Computed values

r2SCAN ΔSCF on r2SCAN+rVV10 geometries predicts that a surface Ti atom (bonded to 5 N, and to O of the adsorbate; 1.1 Å below the adsorbate-free surface's top heavy atom; one of 3 alike) beside reacted CO2 (turned into CHNO2 (with NH from the slab, on Ti)) on TiN(111) with NH adsorbed at 100% of the lattice positions that the next N atoms would occupy (surface coverage 1.08 nm⁻²) (remark: its lab check passed, but had no case like this; an idealized termination; other products may be lower) has a XPS chemical shift of Ti 2p3/2 from the substrate component of 0.15 eV, an initial-state contribution to the Ti 2p3/2 core-level shift relative to the substrate peak of 0.07 eV and a Ti 2p3/2 final-state shift vs. the substrate line of 0.08 eV.

PBEsol ΔSCF on r2SCAN+rVV10 geometries predicts that a surface Ti atom (bonded to 5 O, and to N of the adsorbate; 0.8 Å below the adsorbate-free surface's top heavy atom) beside intact adsorbed NF3 on bare, unpassivated (101) surface of the anatase polymorph of TiO2 (surface coverage 0.86 nm⁻²) (remark: its lab check passed, but had no case like this; at best metastable, as a reacted form is lower; less sure for a transition metal in a compound) has a XPS chemical shift of Ti 2p3/2 from the substrate component of -0.07 eV.